Simulation summary

| formula | space group | system | functional | remark | result |
|---|---|---|---|---|---|
| yttrium palladium antimonide Y<sub>2</sub>Pd<sub>6</sub>Sb<sub>3</sub> | P-62m, #189 | (10-10) surface, 13.1 Å thin film | optB86b-vdW | doubtful: it includes the strain energy of another functional's geometry | γ<sub>surf</sub> 1.0 J/m2 |
| SnAu2InBi | P3m1 | - | DFT-HSE06 | doubtful: it includes the strain energy of another functional's geometry | ΔH<sub>f</sub> 0.0 eV atom⁻¹ |
| Sr-Ca-Mg-Ag compound SrCaMg<sub>4</sub>Ag<sub>2</sub> | Pmm2, #25 | - | DFT-PBEsol | doubtful: the cell and its end members may not have kept one structure | ΔE<sub>mix</sub> vs. Pmm2 SrCaAg<sub>6</sub> and Pmm2 SrCaMg<sub>6</sub> -76.92 meV per atom |
| Mg-Zr-Pt-Ag compound MgZrPtAg | F-43m, #216 | hafnium atom occupying a zirconium lattice site (Hf<sub>Zr</sub>), 1 out of 8 | DFT-PBEsol | - | energy of substitution 0.0 eV |
| Ca-Zn compound CaZn | Pm-3m, #221 | (110) surface, 20.4 Å thin film | optB86b-vdW | - | work function φ 3.3 eV |
| Sc<sub>5</sub>CN<sub>4</sub> (001) | I4/m, #87 | 9.0 Å thin film | DFT-HSE06 | - | work function φ 4.4 eV |
| Cu<sub>2</sub>HgSiSSe<sub>3</sub> | Cm, #8 | - | SevenNet-l3i5 (machine-learned potential) | without LO-TO splitting | top zone-centre optical mode 443 cm-1 |
| Cu<sub>2</sub>ZnSiSe<sub>2</sub>Te<sub>2</sub> | Fmm2, #42 | - | PET-OMAD-S (machine-learned potential) | - | ΔH<sub>f</sub> -0.2 eV atom⁻¹ |
| Ti5Au2Al | I4/mmm | (100) surface, 4.0 Å film | HSEsol | - | computed bandgap 0.0 eV |
| Mg-Co-Ga compound MgCo<sub>4</sub>Ga<sub>3</sub> | R-3m, #166 | silicon atom occupying a gallium lattice site (Si<sub>Ga</sub>) (8-fold site), 1 out of 12 | MACE-MPA-0 (machine-learned potential) | - | energy of substitution -0.7 eV |
| hafnium nickel germanide HfNiGe<sub>2</sub> | P4/nmm, #129 | - | HISS+SOC | - | computed bandgap 0.0 eV |
| Ta-Pt compound Ta<sub>5</sub>Pt | C2/m, #12 | (100) surface, 19.3 Å thin film | SG4 | doubtful: it includes the strain energy of another functional's geometry | γ<sub>surf</sub> 3.7 J/m2 |
| tantalum niobium tungsten sulfide TaNb<sub>2</sub>WS<sub>8</sub> | R3m, #160 | neutral tantalum on the niobium site (Ta<sub>Nb</sub>) (site 2 of 2), 36-atom supercell | r²SCAN+D3(BJ) | - | average outward breathing displacement of the defect's nearest neighbours -0.008 angstrom; largest displacement of a host atom 0.010 angstrom |
| CoRhPtAl4 | C2/m | - | SevenNet-l3i5 (machine-learned potential) | - | ΔH<sub>f</sub> -0.8 eV atom⁻¹ |
| indium aluminum oxide InAlO<sub>3</sub> | R3, #146 | tin atom occupying an aluminum lattice site (Sn<sub>Al</sub>) (site 2 of 2), 1 out of 8 | DFT-r2SCAN | - | computed maximum bandgap in the neighbourhood of the Fermi energy 2.781 eV; computed gap between the highest occupied and lowest unoccupied levels 0.000 eV |
| Ti-Rh-In compound TiRh<sub>3</sub>In<sub>2</sub> | P4/mmm, #123 | - | DFT-r2SCAN | - | C<sub>33</sub> 209.9 GPa; C<sub>44</sub> 80.91 GPa; VRH Poisson's ratio 0.338; longitudinal acoustic velocity (polycrystalline average) 5.088 km s⁻¹; shear sound speed (polycrystalline) 2.517 km s⁻¹; θ<sub>D</sub> from elastic constants 334.1 K |
| Sr-Zn-Ga compound Sr<sub>2</sub>Zn<sub>3</sub>Ga<sub>5</sub> | P-4m2, #115 | neutral strontium-site vacancy (V<sub>Sr</sub>), 30-atom supercell, referenced to the pure elements | PET-MAD-S 1.6 (machine-learned potential) | - | formation enthalpy 3.3 eV |
| BaNiSe<sub>2</sub>O<sub>8</sub> | R-3, #148 | nitrogen atom occupying an oxygen lattice site (N<sub>O</sub>) (3-fold site), 1 out of 32 | DFT-r2SCAN | - | cell spin magnetic moment 9 μ_B; largest atomic spin magnetic moment 1.756 μ_B |
| Sn<sub>3</sub>Ge<sub>4</sub>Si<sub>5</sub> | Pm, #6 | neutral silicon-site vacancy (V<sub>Si</sub>) (site 5 of 5), 24-atom supercell, referenced to the pure elements | PET-MAD-S 1.6 (machine-learned potential) | - | formation enthalpy 1.6 eV |
| Hf-Ir-Ga compound Hf<sub>5</sub>IrGa<sub>2</sub> | Fmmm, #69 | - | DFT-r2SCAN | - | lattice parameter a 9.737 angstrom; b-axis lattice constant 9.737 angstrom; lattice constant c 12.97 angstrom |
| zirconium nickel silicide ZrNiSi | P4/nmm, #129 | (001) surface, 12.7 Å thin film | r²SCAN+rVV10 | - | γ<sub>surf</sub> 2.0 J/m2 |
| Pb4S2SeTe | P-1 | neutral Li interstitial, 32-atom cell, from the pure elements | DFT-HSE06 | doubtful: it includes the strain energy of another functional's geometry | formation enthalpy -0.3 eV |
| Mn-Rh-Ga compound MnRh<sub>2</sub>Ga | Fm-3m, #225 | nickel atom occupying a manganese lattice site (Ni<sub>Mn</sub>), 25% Ni doping | DFT-r2SCAN | - | density of states N(E) averaged over approximately E<sub>F</sub> ± 0.4 eV 0.457 states/eV per atom; degree of spin polarisation around E<sub>F</sub> 33.65 %; cell spin magnetic moment 15.81 μ_B; largest atomic spin magnetic moment 3.907 μ_B |
| barium tin niobium oxide BaSnNb<sub>2</sub>O<sub>8</sub> | C2/m, #12 | (100) surface, 4.5 Å thin film | DFT-r2SCAN | - | γ<sub>surf</sub> 1.5 J/m2 |